copper [Fm-3m], atomic bromine adsorbed on the (111) surface, unreconstructed, with the B step (close-packed, with a triangular microfacet), on the vicinal (332) surface with terraces 11.7 Å wide, one Br per 7.6 Å of step | DFT-PBEsol (remark: the same calculation in r2SCAN+rVV10 missed its lab check) | energy gain on moving from the preferred terrace site to the preferred step site (positive if more stable at the step) 0.25 eV | change in step energy per unit length on moving Br from the terrace to the step -33 meV/Å | log10 enrichment factor of the preferred step site over the preferred terrace site from dilute-limit Boltzmann statistics at 25 °C 4.3 | log10 enrichment factor of the preferred step site over the preferred terrace site from dilute-limit Boltzmann statistics at 200 °C 2.7 | log10 enrichment factor of the preferred step site over the preferred terrace site from dilute-limit Boltzmann statistics at 400 °C 1.9